Simulation summary

CuAlSTe(010) (#9), slab thickness = 11.9 Å; r2SCAN; E_vac − E_CBM 4.16 eV